Q: What does DFT-r2SCAN give for Sb substituting for Te (6-fold site) in Te4O9 [R-3] (1 in 8)?
A: The largest spin moment on one atom is 0.063 μB.